B on Si's site with added H near the interface of nitrided SiO2 on 4H-SiC(11-20) (1.9 Å into the 4H-SiC from interface 1) was studied in HSE06 (remark: one site in one model; this method missed its lab check), where its Fermi-contact term A_iso for B-11, atom of highest spin density, q = -1 equals 37.8 MHz.